{"compound": "MgVO3", "space_group": "#2", "system": "temperature: 1200", "method": "PET-OMat corrected by r2SCAN, by heating in classical dynamics", "temperature of its mean structure's first change of symmetry in dynamics under a potential corrected by DFT [K]": 338}